First-principles data

Q: What does r2SCAN on r2SCAN+rVV10 geometries give for a free-standing (001) slab of polar orthorhombic (Pca21) Hf0.5Zr0.5O2 with 6 cation layers (polar axis c, Hf and Zr in alternate planes, 1×2 cell, with 2 × (OH⁻ added on the positive face and H⁺ added on the negative face), doped with 1 Y for Hf and 1 interstitial H per 53 Å² cell, dopants in the outermost cation layer at the polarization's positive face) (remark: the same calculation in r2SCAN+rVV10 missed its lab check; includes a lasting rearrangement of the host)?
A: The segregation energy from the film's middle (negative if favorable) is -1.166 eV per Y.